Computed values

protonolysis reaction In(CH3)F2(g) + HF(g) → InF3(g) + CH4(g) by PW6B95-D3(BJ)//ωB97X-D3(BJ) (remark: the same calculation in ωB97M-V missed its lab check on activation energies) -> enthalpy of activation at 298 K (singlet pathway, from separated reactants) 60.5 kJ/mol
gas-phase oxidative addition RhCp(CO) + H2S → RhHCp(SH)(CO) by CCSD(T)//ωB97X-D3(BJ) (remark: the same calculation in ωB97M-V missed its lab check on activation energies; its basis overbinds saddles with such heavy atoms, so the barrier is probably too low) -> enthalpy of activation at 298 K (singlet pathway, from separated reactants) -104.7 kJ/mol